First-principles data

Q: What does RS-DDH give for C10H5ClSe3 in P-1?
A: The calculated direct gap E_g,dir is 1.995 eV.

Q: What does GGA-PBEsol give for HgCd3S4 in Pmm2?
A: The mean atomic volume is 25.0 Å^3/atom.

Q: What does TM give for Fe5HfB2 in Immm?
A: The density of states N(E) averaged over approximately E_F ± 0.2 eV is 0.539 states/eV per atom, the spin polarisation near the Fermi level is -17.15 % and the largest local spin magnetic moment μ_spin is 2.080 μB.

Task: estimate the rev-vdW-DF2 result for CrFCl2 in Immm (+1% biaxial strain in the (001) plane) (remark: doubtful).
Answer: m_e* 1.07 mₑ

Task: estimate the GGA-PBEsol result for GaMnB in Cmmm.
Answer: compression modulus 183 GPa

Task: estimate the EAM (force field) result for ZrAu5Ag2 in I4/mmm.
Answer: mean atomic volume 18.0 Å^3/atom

Q: What does PBEsol+SOC give for Cr2CoSe4 in C2/m (under biaxial strain of -1.5% in the (001) plane)?
A: The net spin moment is 0.82 μB/atom.

Q: What does GGA-PBEsol give for Rb2UF6 (rubidium hexafluorouranate(IV)) in P-62m?
A: The Hill shear modulus is 20.33 GPa, the Young's modulus (Voigt–Reuss–Hill average) is 53.34 GPa, the elastic constant C11 is 72.66 GPa, the elastic constant C12 is 36.46 GPa, the elastic constant C13 is 22.81 GPa and the elastic constant C33 is 121.0 GPa.

Q: What does HSE give for SnGa5La3O14 in P321 (-3% (0001) biaxial strain, out-of-plane dimension fixed)?
A: The mean nearest-neighbour distance is 1.902 angstrom, the d_min(Ga–first shell) is 1.792 angstrom and the longest Ga–neighbour distance in the first coordination sphere is 1.847 angstrom.

Task: estimate the GGA-PBEsol result for RbLiTeBr4Cl2 in C2.
Answer: Hill shear modulus 4.62 GPa, Young's modulus (Voigt–Reuss–Hill average) 12.29 GPa, Poisson's ratio from the Hill-averaged bulk and shear moduli 0.331, aggregate compressional wave velocity V_P 2.333 km/s and aggregate shear-wave velocity V_S 1.174 km/s

Task: estimate the GGA-PBEsol result for Cu7Ag2 in P-31m.
Answer: lowest zone-center optical phonon frequency (negative if imaginary) 78.54 1/cm

Q: What does DFT-LDA give for 1T-manganese ditelluride?
A: The calculated band gap E_g is 0.00 eV.

Q: What does PBEsol0 give for He (helium) in Fm-3m (external pressure of 4 GPa)?
A: The calculated direct gap E_g,dir is 22.34 eV.

Task: estimate the mBEEF result for MoWNbSe6 in Cm (external pressure of 2 GPa).
Answer: density of states N(E) averaged over approximately E_F ± 0.2 eV 0.395 states/eV per atom

Q: What does WC give for Ag3Ni4 in I4/mmm?
A: The net spin moment is 0.28 μB/atom.

Task: estimate the r²SCAN+SOC result for ZnIr2Fe in P4/mmm.
Answer: density of states N(E) averaged over approximately E_F ± 0.4 eV 0.681 states/eV per atom, largest local spin magnetic moment μ_spin 2.934 μB and largest orbital moment magnitude on any atom 0.093 μB